KFeNiAs2 (space group Pmma) / r2SCAN / V/N: 21 Å³/atom